La3HgO2 (C2/m), (100) surface by DFT (r2SCAN) → E_vac − EF 3.15 eV
Cu4TeS3 (Pmn21), (100) surface by DFT (r2SCAN) → E_vac − EF 5.45 eV
MgNiP (Pnma), (101) surface, non-spin-polarized by DFT (r2SCAN) → E_vac − EF 3.56 eV
Sc5O (C2/c), (111) surface by DFT (r2SCAN) → E_vac − EF 3.40 eV